First-principles data

Crystal  Symmetry  System  Functional  Remark  Result
PdSi  Pnma, no. 62  ideal stoichiometry  r2SCAN + transition-state theory with r2SCAN vibrations  this method missed its lab check on diffusion in compounds; a lower path may exist  Arrhenius activation energy of the a-axis net-transport diffusion coefficient (not the tracer one) of Si at 300 °C 1.90 eV; log₁₀ of the a-axis Si diffusivity for net mass transport (not the tracer diffusivity) in cm²/s at 100 °C -27.2; log₁₀ of the a-axis Si diffusivity for net mass transport (not the tracer diffusivity) in cm²/s at 300 °C -18.2; log₁₀ of the a-axis Si diffusivity for net mass transport (not the tracer diffusivity) in cm²/s at 400 °C -15.7; pre-exponential factor of the net-transport (not tracer) diffusion coefficient of Si along a 0.03 cm²/s; Va of D_Si parallel to the a-axis (net-transport diffusivity, not tracer) 0.89 atomic volumes
CoSi  P2_13, no. 198  Si excess of 0.2 at.%  r2SCAN + transition-state theory with r2SCAN vibrations  this method missed its lab check on diffusion in compounds; a lower path may exist  activation energy for net-transport (not tracer) diffusion of Si at 300 °C 3.56 eV; activation volume ΔV* of the net-transport diffusion coefficient of Si (not the tracer coefficient) 2.04 atomic volumes
CaSi  Cmcm  0.2 at.% excess Ca  RPBE + transition-state theory with r2SCAN vibrations  the same calculation in r2SCAN missed its lab check on diffusion in compounds; a lower path may exist  activation energy for net-transport (not tracer) diffusion of Si along the b axis at 300 °C 2.43 eV; log10 of the mass-transport (non-tracer) diffusion coefficient of Si along the b axis in cm²/s at 100 °C -38.6; log10 of the mass-transport (non-tracer) diffusion coefficient of Si along the b axis in cm²/s at 300 °C -27.1; log10 of the mass-transport (non-tracer) diffusion coefficient of Si along the b axis in cm²/s at 400 °C -23.9
HfSi  Pnma, no. 62  Hf excess of 0.2 at.%  RPBE + transition-state theory with r2SCAN vibrations  the same calculation in r2SCAN missed its lab check on diffusion in compounds; a lower path may exist  Arrhenius activation energy of the a-axis net-transport diffusion coefficient (not the tracer one) of Si at 300 °C 3.16 eV; log₁₀ of the a-axis Si diffusivity for net mass transport (not the tracer diffusivity) in cm²/s at 100 °C -46.0; log₁₀ of the a-axis Si diffusivity for net mass transport (not the tracer diffusivity) in cm²/s at 300 °C -31.1; log₁₀ of the a-axis Si diffusivity for net mass transport (not the tracer diffusivity) in cm²/s at 400 °C -27.0
IrSi  Pnma  stoichiometric crystal  PBEsol + transition-state theory with r2SCAN vibrations  the same calculation in r2SCAN missed its lab check on diffusion in compounds; the perfect crystal would probably distort at 0 K; a lower path may exist; the crystal distorts easily, so it may depend on the cell; may not be converged with the cell's size  Arrhenius activation energy of the a-axis net-transport diffusion coefficient (not the tracer one) of Si at 300 °C 3.63 eV; log₁₀ of the a-axis Si diffusivity for net mass transport (not the tracer diffusivity) in cm²/s at 100 °C -53.3; log₁₀ of the a-axis Si diffusivity for net mass transport (not the tracer diffusivity) in cm²/s at 300 °C -36.1; log₁₀ of the a-axis Si diffusivity for net mass transport (not the tracer diffusivity) in cm²/s at 400 °C -31.4
ScSi  Cmcm, no. 63  Si excess of 0.2 at.%  PBEsol + transition-state theory with r2SCAN vibrations  the same calculation in r2SCAN missed its lab check on diffusion in compounds; a lower path may exist  Arrhenius activation energy of the a-axis net-transport diffusion coefficient (not the tracer one) of Si at 300 °C 2.51 eV; log₁₀ of the a-axis Si diffusivity for net mass transport (not the tracer diffusivity) in cm²/s at 100 °C -39.9; log₁₀ of the a-axis Si diffusivity for net mass transport (not the tracer diffusivity) in cm²/s at 300 °C -28.1; log₁₀ of the a-axis Si diffusivity for net mass transport (not the tracer diffusivity) in cm²/s at 400 °C -24.8
Pt2Si  I4/mmm  0.2 at.% excess Si  PBEsol + transition-state theory with r2SCAN vibrations  the same calculation in r2SCAN missed its lab check on diffusion in compounds; a lower path may exist  in-plane (basal) diffusion activation energy Q of Si at 300 °C (net atomic transport, not tracer) 0.87 eV; base-10 logarithm of the in-plane (basal) diffusion coefficient of Si for net transport rather than tracer motion, in cm²/s, at 100 °C -18.4; base-10 logarithm of the in-plane (basal) diffusion coefficient of Si for net transport rather than tracer motion, in cm²/s, at 300 °C -14.3; base-10 logarithm of the in-plane (basal) diffusion coefficient of Si for net transport rather than tracer motion, in cm²/s, at 400 °C -13.2
RhSi  Pnma, no. 62  Si excess of 0.2 at.%  PBEsol + transition-state theory with r2SCAN vibrations  the same calculation in r2SCAN missed its lab check on diffusion in compounds; a lower path may exist  activation energy for net-transport (not tracer) diffusion of Si along the b axis at 300 °C 1.97 eV; log10 of the mass-transport (non-tracer) diffusion coefficient of Si along the b axis in cm²/s at 100 °C -29.3; log10 of the mass-transport (non-tracer) diffusion coefficient of Si along the b axis in cm²/s at 300 °C -20.1; log10 of the mass-transport (non-tracer) diffusion coefficient of Si along the b axis in cm²/s at 400 °C -17.5
ZrSi  Cmcm, no. 63  Si excess of 0.2 at.%  r2SCAN + transition-state theory with r2SCAN vibrations  this method missed its lab check on diffusion in compounds; a lower path may exist  activation energy for net-transport (not tracer) diffusion of Si along the b axis at 300 °C 3.66 eV; log10 of the mass-transport (non-tracer) diffusion coefficient of Si along the b axis in cm²/s at 100 °C -54.7; log10 of the mass-transport (non-tracer) diffusion coefficient of Si along the b axis in cm²/s at 300 °C -37.4; log10 of the mass-transport (non-tracer) diffusion coefficient of Si along the b axis in cm²/s at 400 °C -32.7; pre-exponential factor of the net-transport (non-tracer) diffusion coefficient of Si along the b axis 6e-06 cm²/s; b-axis diffusion activation volume of Si for net transport, not tracer diffusion 1.28 atomic volumes
VSi2  P6_222, no. 180  ideal stoichiometry  PBEsol + transition-state theory with r2SCAN vibrations  the same calculation in r2SCAN missed its lab check on diffusion in compounds; leaves out a mechanism that could be faster; a lower path may exist  in-plane (basal) diffusion activation energy Q of Si at 300 °C (net atomic transport, not tracer) 2.80 eV; base-10 logarithm of the in-plane (basal) diffusion coefficient of Si for net transport rather than tracer motion, in cm²/s, at 100 °C -39.2; base-10 logarithm of the in-plane (basal) diffusion coefficient of Si for net transport rather than tracer motion, in cm²/s, at 300 °C -26.0; base-10 logarithm of the in-plane (basal) diffusion coefficient of Si for net transport rather than tracer motion, in cm²/s, at 400 °C -22.3
Ni2Si  Pnma, no. 62  ideal stoichiometry  RPBE + transition-state theory with r2SCAN vibrations  the same calculation in r2SCAN missed its lab check on diffusion in compounds; a lower path may exist  activation energy for net-transport (not tracer) diffusion of Si along the b axis at 300 °C 2.52 eV; log10 of the mass-transport (non-tracer) diffusion coefficient of Si along the b axis in cm²/s at 100 °C -36.3; log10 of the mass-transport (non-tracer) diffusion coefficient of Si along the b axis in cm²/s at 300 °C -24.5; log10 of the mass-transport (non-tracer) diffusion coefficient of Si along the b axis in cm²/s at 400 °C -21.2
W5Si3  I4/mcm, no. 140  W excess of 0.2 at.%  RPBE + transition-state theory with r2SCAN vibrations  the same calculation in r2SCAN missed its lab check on diffusion in compounds; leaves out a mechanism that could be faster; a lower path may exist  in-plane (basal) diffusion activation energy Q of Si at 300 °C (net atomic transport, not tracer) 5.23 eV; base-10 logarithm of the in-plane (basal) diffusion coefficient of Si for net transport rather than tracer motion, in cm²/s, at 100 °C -73.2; base-10 logarithm of the in-plane (basal) diffusion coefficient of Si for net transport rather than tracer motion, in cm²/s, at 300 °C -48.6; base-10 logarithm of the in-plane (basal) diffusion coefficient of Si for net transport rather than tracer motion, in cm²/s, at 400 °C -41.8
TiSi  Pnma, no. 62  Ti excess of 0.2 at.%  RPBE + transition-state theory with r2SCAN vibrations  the same calculation in r2SCAN missed its lab check on diffusion in compounds; leaves out a mechanism that could be faster; a lower path may exist  activation energy for net-transport (not tracer) diffusion of Si along the b axis at 300 °C 1.26 eV; log10 of the mass-transport (non-tracer) diffusion coefficient of Si along the b axis in cm²/s at 100 °C -20.2; log10 of the mass-transport (non-tracer) diffusion coefficient of Si along the b axis in cm²/s at 300 °C -14.2; log10 of the mass-transport (non-tracer) diffusion coefficient of Si along the b axis in cm²/s at 400 °C -12.6
Ru2Si  Pnma, no. 62  Ru excess of 0.2 at.%  r2SCAN + transition-state theory with r2SCAN vibrations  this method missed its lab check on diffusion in compounds; a lower path may exist  diffusion activation energy Q of Si in the c direction at 300 °C (net atomic transport, not tracer) 4.57 eV; base-10 logarithm of the net-transport diffusion coefficient of silicon along [001], as distinct from its tracer value, in cm²/s at 100 °C -59.3; base-10 logarithm of the net-transport diffusion coefficient of silicon along [001], as distinct from its tracer value, in cm²/s at 300 °C -38.0; base-10 logarithm of the net-transport diffusion coefficient of silicon along [001], as distinct from its tracer value, in cm²/s at 400 °C -32.0; Arrhenius pre-exponential term for net Si transport diffusivity along [001], not tracer diffusivity 200 cm²/s; activation volume ΔV* of the net-transport diffusion coefficient of Si along c (not the tracer coefficient) 0.57 atomic volumes
ZrSi2  Cmcm, no. 63  ideal stoichiometry  RPBE + transition-state theory with r2SCAN vibrations  the same calculation in r2SCAN missed its lab check on diffusion in compounds; a lower path may exist  activation energy for net-transport (not tracer) diffusion of Si along the b axis at 300 °C 2.53 eV; log10 of the mass-transport (non-tracer) diffusion coefficient of Si along the b axis in cm²/s at 100 °C -34.6; log10 of the mass-transport (non-tracer) diffusion coefficient of Si along the b axis in cm²/s at 300 °C -22.7; log10 of the mass-transport (non-tracer) diffusion coefficient of Si along the b axis in cm²/s at 400 °C -19.3
Mo5Si3  I4/mcm, no. 140  ideal stoichiometry  PBEsol + transition-state theory with r2SCAN vibrations  the same calculation in r2SCAN missed its lab check on diffusion in compounds; a lower path may exist  in-plane (basal) diffusion activation energy Q of Si at 300 °C (net atomic transport, not tracer) 5.66 eV; base-10 logarithm of the in-plane (basal) diffusion coefficient of Si for net transport rather than tracer motion, in cm²/s, at 100 °C -75.7; base-10 logarithm of the in-plane (basal) diffusion coefficient of Si for net transport rather than tracer motion, in cm²/s, at 300 °C -49.1; base-10 logarithm of the in-plane (basal) diffusion coefficient of Si for net transport rather than tracer motion, in cm²/s, at 400 °C -41.7
Pd2Si  P-62m, no. 189  Si excess of 0.2 at.%  r2SCAN + transition-state theory with r2SCAN vibrations  this method missed its lab check on diffusion in compounds; a lower path may exist; the crystal distorts easily, so it may depend on the cell  in-plane (basal) diffusion activation energy Q of Si at 300 °C (net atomic transport, not tracer) 2.27 eV; activation volume of the non-tracer, net-transport diffusivity of Si within the ab plane 1.09 atomic volumes
Zr2Si  I4/mcm, no. 140  Zr excess of 0.2 at.%  PBEsol + transition-state theory with r2SCAN vibrations  the same calculation in r2SCAN missed its lab check on diffusion in compounds; a lower path may exist  diffusion activation energy Q of Si in the c direction at 300 °C (net atomic transport, not tracer) 2.03 eV; base-10 logarithm of the net-transport diffusion coefficient of silicon along [001], as distinct from its tracer value, in cm²/s at 100 °C -31.1; base-10 logarithm of the net-transport diffusion coefficient of silicon along [001], as distinct from its tracer value, in cm²/s at 300 °C -21.4; base-10 logarithm of the net-transport diffusion coefficient of silicon along [001], as distinct from its tracer value, in cm²/s at 400 °C -18.8
Ni3Si  Pm-3m  0.2 at.% excess Ni  r2SCAN + transition-state theory with r2SCAN vibrations  this method missed its lab check on diffusion in compounds; uses lower magnetic states in which it wasn't relaxed  activation energy for net-transport (not tracer) diffusion of Si at 300 °C 3.27 eV; log₁₀(D / cm² s⁻¹) for net Si transport at 100 °C (non-tracer) -46.6; log₁₀(D / cm² s⁻¹) for net Si transport at 300 °C (non-tracer) -31.2; log₁₀(D / cm² s⁻¹) for net Si transport at 400 °C (non-tracer) -26.9; D0 of Si for net transport (not tracer diffusion) 0.003 cm²/s; activation volume ΔV* of the net-transport diffusion coefficient of Si (not the tracer coefficient) 0.90 atomic volumes
YSi  Cmcm, no. 63  Si excess of 0.2 at.%  PBEsol + transition-state theory with r2SCAN vibrations  the same calculation in r2SCAN missed its lab check on diffusion in compounds; a lower path may exist  activation energy for net-transport (not tracer) diffusion of Si along the b axis at 300 °C 2.46 eV; log10 of the mass-transport (non-tracer) diffusion coefficient of Si along the b axis in cm²/s at 100 °C -37.9; log10 of the mass-transport (non-tracer) diffusion coefficient of Si along the b axis in cm²/s at 300 °C -26.6; log10 of the mass-transport (non-tracer) diffusion coefficient of Si along the b axis in cm²/s at 400 °C -23.3
Hf2Si  I4/mcm, no. 140  Si excess of 0.2 at.%  RPBE + transition-state theory with r2SCAN vibrations  the same calculation in r2SCAN missed its lab check on diffusion in compounds; a lower path may exist  diffusion activation energy Q of Si in the c direction at 300 °C (net atomic transport, not tracer) 3.13 eV; base-10 logarithm of the net-transport diffusion coefficient of silicon along [001], as distinct from its tracer value, in cm²/s at 100 °C -44.7; base-10 logarithm of the net-transport diffusion coefficient of silicon along [001], as distinct from its tracer value, in cm²/s at 300 °C -30.0; base-10 logarithm of the net-transport diffusion coefficient of silicon along [001], as distinct from its tracer value, in cm²/s at 400 °C -25.9
LuSi  Cmcm, no. 63  ideal stoichiometry  PBEsol + transition-state theory with r2SCAN vibrations  the same calculation in r2SCAN missed its lab check on diffusion in compounds; a lower path may exist  Arrhenius activation energy of the a-axis net-transport diffusion coefficient (not the tracer one) of Si at 300 °C 4.60 eV; log₁₀ of the a-axis Si diffusivity for net mass transport (not the tracer diffusivity) in cm²/s at 100 °C -62.0; log₁₀ of the a-axis Si diffusivity for net mass transport (not the tracer diffusivity) in cm²/s at 300 °C -40.2; log₁₀ of the a-axis Si diffusivity for net mass transport (not the tracer diffusivity) in cm²/s at 400 °C -34.2
LaSi2  I4_1/amd, no. 141  La excess of 0.2 at.%  PBEsol + transition-state theory with r2SCAN vibrations  the same calculation in r2SCAN missed its lab check on diffusion in compounds; leaves out a mechanism that could be faster; a lower path may exist  in-plane (basal) diffusion activation energy Q of Si at 300 °C (net atomic transport, not tracer) 0.31 eV; base-10 logarithm of the in-plane (basal) diffusion coefficient of Si for net transport rather than tracer motion, in cm²/s, at 100 °C -8.3; base-10 logarithm of the in-plane (basal) diffusion coefficient of Si for net transport rather than tracer motion, in cm²/s, at 300 °C -6.9; base-10 logarithm of the in-plane (basal) diffusion coefficient of Si for net transport rather than tracer motion, in cm²/s, at 400 °C -6.5
CoSi2  Fm-3m, no. 225  Si excess of 0.2 at.%  PBEsol + transition-state theory with r2SCAN vibrations  the same calculation in r2SCAN missed its lab check on diffusion in compounds; a lower path may exist  activation energy for net-transport (not tracer) diffusion of Si at 300 °C 2.55 eV